At the HSE level, a neutral Se-on-Mo antisite (site 2 of 3) in WMo3Se8 (Pmm2) (24-atom cell) shows a theoretical largest energy gap near the Fermi level of 0.445 eV and a theoretical gap between the highest occupied and lowest unoccupied levels of 0.000 eV.